Computed values

the aqueous cleavage of the Ge-Si bond of GeH(GeH3)2-SiH3 (a cluster model of SiGe) by OH⁻, 3 further explicit waters, etchant at 1 mol/L, direct path with no adduct by LC-ωPBE-D3(BJ)/SMD//B3LYP-D4 (remark: this method missed its lab check; no saddle was found, so a constrained structure stands in for it) => TS1 Gibbs energy minus the sum of the isolated reactant Gibbs energies (Ge-O formation, Ge-Si scission, T = 25 °C) 134.4 kJ/mol
the aqueous cleavage of the Si-Si bond of SiH(OSiH3)(SiH3)-SiH3 (a cluster model of silicon's native oxide) by HF2⁻, 3 further explicit waters, etchant at 1 mol/L, associative path by ωB97M-V/SMD//B3LYP-D4 (remark: this method missed its lab check; no saddle was found, so a constrained structure stands in for it) => G_rel of the 1st TS (forming Si–F bond, 25 °C, zero at separated reactants) 77.9 kJ/mol